Computed values

We ran transition-state theory on r2SCAN+rVV10 (no better than guessing on published processes) on the initial uptake of dicarbonyl(cyclopentadienyl)(ethyl)ruthenium with no inhibitor on Ru(0001) (bare) vs. β-Si3N4(0001) (OH: 6.0 nm⁻², NH: 6.0 nm⁻²) (precursor at 10 Pa) (remark: this method missed its lab check on sticking probabilities; first steps on ideal surfaces, not a film's selectivity; the slab has a lower form; this approach missed its lab check on selectivity; uptake on Ru(0001) may be too high) and found that its log10 of the uptake rate on Ru(0001) over that on hydroxylated Si3N4 (150 °C) is 12.9, its log10 of the uptake rate on Ru(0001) over that on hydroxylated Si3N4 (250 °C) is 11.4 and its log10 of the uptake rate on Ru(0001) over that on hydroxylated Si3N4 (350 °C) is 10.4.